Simulation summary

Formula	Symmetry	System	Theory	Remark	Result
1T-HfS2	No. 164	Mo interstitial (Mo_{i})	r2SCAN+rVV10	a lower state may be missing; the spin is unsure	number of unpaired electrons (q = +3) 3; number of unpaired electrons (q = +2) 2; number of unpaired electrons (q = +1) 1
reaction HCl* + O* → OH* + Cl* on Mo(110)	-	-	rev-vdW-DF2	not checked against measurements	reaction energy for separately adsorbed reactants and products -1.37 eV
AlPd	No. 198	randomly distributed Al_Pd substitutional defects, c = 6.2/100 per lattice site, or 12% relative to Pd sites only	PBEsol	-	atomic RMSD from ideal lattice sites 0.11 Å; largest principal strain against the perfect crystal at equal volume (in any cell, uncertain by up to 2 points) 0.3 %
clean Cu(111) surface	-	N atom (bonded to N and 2 C, and to Cu of the surface) of intact adsorbed Me2NNH2, adsorbate coverage of 1.14 per nm²	PBEsol ΔSCF on r2SCAN+rVV10 geometries	its lab check passed, but had no case like this; the hole is probably overscreened in this small cell	binding energy Eb of the nitrogen 1s level with respect to the Fermi energy after calibration to one experimental line 401.16 eV
Au3Cu	No. 221	r2SCAN-relaxed structure	r2SCAN+SOC	-	ρλ at constant λ 11.1 ×10⁻¹⁶ Ω m²
ferroelectric TaLiO3	-	Ti interstitial (Ti_{i})	r2SCAN with HSE06 band edges	a lower state may be missing; the guest may have taken a host atom's site; such peaks were too low in GaN	Eem (radiative h⁺ capture, initial charge +3) 2.85 eV
Sr-site-substituted SrTiO3 in the perovskite structure (4 Ba per 8 f.u.)	-	one quasi-random cell, (001) film at -3% biaxial strain, space group P42mc	HSE06 on r2SCAN+rVV10 geometries	not checked against measurements; for one orientation of the dopants	computed E_gap 3.48 eV
Mo/N-terminated β-Mo2N(001) with adsorbed Mo(NH)(CO)2	-	-	rev-vdW-DF2	-	nearest surface N distance from adsorbate Mo 2.04 Å; shortest Mo-Mo bond length at the adsorbate/surface interface 2.60 Å; nearest surface Mo distance from adsorbate C 1.97 Å; nearest surface Mo distance from adsorbate O 2.18 Å; nearest surface Mo distance from adsorbate N 2.16 Å; maximum Mo-C bond length within the adsorbate 2.22 Å
gaseous Nb(NtBu)(OH)⁺	-	doublet, cation of: (tert-butylimido)(hydroxo)niobium	ωB97X-D3(BJ)	-	ZPVE 3.832 eV
the gas-phase ion-pair formation e⁻ + InH3(NMe3) → InH2(NMe3)⁺ + H⁻ + e⁻	-	-	r2SCAN-D4//ωB97X-D3(BJ)	not checked against measurements	thermodynamic threshold (T = 0 K) 7.90 eV
SiC	P63mc	recoiling Si atom, 4H polytype, on one of the polytype's inequivalent sites, bonded to 4 C, 192-atom cell at 0 K, kicked about 3° off [10-10], 17° from pointing at a bonded neighbour, on a line that passes 0.5 Å from the C atom 1.8 Å ahead, one trajectory after a recoil of 24.8 eV	RPBE on r2SCAN geometries	not checked against measurements	maximum potential energy along the trajectory relative to the perfect crystal 20.27 eV
reaction HBr* + O* → OH* + Br* on W(110)	-	-	r2SCAN+rVV10//rev-vdW-DF2	not checked against measurements	reaction energy for separately adsorbed reactants and products -1.39 eV
amorphous HfO2 with 6.7 OH/nm²	-	reaction O-H* + HfCp(NMe2)3 → O-Hf(C5H5)(NMe2)2* + HNMe2 (HfCp(NMe2)3 = (cyclopentadienyl)tris(dimethylamido)hafnium) at a full inhibitor layer of trichloro(propyl)silane (bound by Si(nPr)Cl3 + H* → SiC3H7Cl2* + HCl; 2.5 per nm²), 1.19 nm² periodic slab model	r2SCAN+rVV10	not checked against measurements; a higher saddle may lie on the way; a spectator ligand has slipped on or left its metal; an unconfirmed saddle; one patch of a glass that a learned potential made	transition-state energy relative to the separated reactants 1.96 eV; activation barrier from the adsorbed state 2.74 eV; shift of the transition-state energy by the inhibitor, inhibited less uninhibited surface, each at its best site 3.69 eV
vacant oxygen site near the boundary between amorphous Al2O3 and the (-201) face of β-phase Ga2O3	-	1.1 Å into the β-Ga2O3 from interface 1, total charge +1, reaction: H in the O vacancy → the vacancy + H on a nearby anion	r2SCAN + harmonic transition-state theory	one path at one site in one model; only H's modes are counted; no tunnelling; not checked against measurements	forward-rate isotope ratio, H over D, at T = 125 °C 1.8; forward-rate isotope ratio, H over D, at T = 400 °C 1.6
C96H54 model of a-C:H at 36 at% H	-	one CH4 molecule, most favorable site in one cell, center to nearest glass atom 2.79 Å before insertion, shortest contact after insertion 2.20 Å for H–H, no thermal motion	r2SCAN+rVV10	the glass is a bond-switching model	7th highest harmonic vibrational wavenumber of the guest in the rigid glass 1310 1/cm; 8th highest harmonic vibrational wavenumber of the guest in the rigid glass 1310 1/cm; 9th highest harmonic vibrational wavenumber of the guest in the rigid glass 1300 1/cm; 10th highest harmonic vibrational wavenumber of the guest in the rigid glass 240 1/cm; 11th highest harmonic vibrational wavenumber of the guest in the rigid glass 210 1/cm; 12th highest harmonic vibrational wavenumber of the guest in the rigid glass 130 1/cm
tetragonal GeO2	-	H–N defect pair (H_{i}–N_{O}), charge 0, atom: N with 1 H at 1.02 Å, 3 Ge at 1.92 to 1.93 Å and 1 O at 2.49 Å, part of the defect	PBEsol ΔSCF on r2SCAN geometries	such values missed their lab check	N 1s BE shift referenced to the nitrogen-on-oxygen defect with charge -1 2.06 eV
vapor-phase conversion of WF6 and BH3 into WHF5 and BH2F by exchange of ligands	-	-	transition-state theory with Eckart tunneling on r2SCAN-D4//ωB97X-D3(BJ) (ωB97X-V for some structures)	not checked against measurements	decadic logarithm of the reaction rate constant in cm³ per molecule per second at 100 °C in the high-pressure limit -16.2; decadic logarithm of the reaction rate constant in cm³ per molecule per second at 200 °C in the high-pressure limit -15.4; decadic logarithm of the reaction rate constant in cm³ per molecule per second at 300 °C in the high-pressure limit -14.9; decadic logarithm of the reaction rate constant in cm³ per molecule per second at 400 °C in the high-pressure limit -14.5
dissociative electron attachment to gas-phase HCO yielding O⁻ and CH	-	-	CCSD(T)//ωB97X-D3(BJ)	not checked against measurements	thermodynamic threshold (T = 0 K) 6.77 eV
amorphous gallium-zinc oxide (5:1 Ga:Zn)	-	O atom (bonded to 2 Ga; 3.11 Å from the defect) at interstitial H (charge +1; as a hydroxyl; nearest metals Ga at 2.3 Å, Ga at 2.4 Å, Zn at 2.4 Å, Ga at 2.7 Å and Ga at 2.8 Å)	HSE06 on r2SCAN geometries	such values missed their lab check; a learned potential made the glass; the sign means little, as η is near 1	¹⁷O NMR quadrupolar coupling parameter C_Q -5.07 MHz
gaseous SnMe3(CH2tBu)	-	name: trimethyl(neopentyl)tin	ωB97M-V without VV10//ωB97X-D3(BJ)	-	dipole moment μ 0.26 D
an O vacancy holding one H in amorphous InGaZnO4 of low density (5.53 g/cm³)	-	charge -1, with H bonded to Ga at 1.63 Å, In at 1.90 Å, and 2.64 Å from the nearest O	r2SCAN	a learned potential made the glass; this method's wavenumbers just missed their lab check	highest hydrogen mode frequency, harmonic 1835 1/cm; QB(H) -0.45 e
2H-MoSe2	No. 194	Ru interstitial (Ru_{i})	DD-RSH-CAM	a lower state may be missing; this method missed its lab check on levels	free-to-bound emission linewidth at 300 K (electron capture in charge state +1) 0.17 eV
gaseous MoO2Br	-	-	ωB97X-D3(BJ)	-	μ 2.05 D
w-Al0.67Sc0.33N:B with B at 16.7% of cation sites	-	(0001) film, +2% biaxial strain, one Al24Sc16B8N48 SQS	r2SCAN+rVV10	-	Bader charge of Al (average) 2.49 e; Bader charge of Sc (average) 1.90 e; Bader charge of B (average) 2.25 e; Bader charge of N (average) -2.25 e